Ga replacing In, plus added H, near the interface of an amorphous HfO2 layer on amorphous In2O3, z = 3.1 Å into amorphous In2O3, with z = 0 at interface 1
functional: DFT (r2SCAN)
remark: one site in one model; shallow levels aren't counted
stable charge state at the VBM of amorphous In2O3: 3 e
most stable charge state when EF lies at the CBM of a-In2O3: 1 e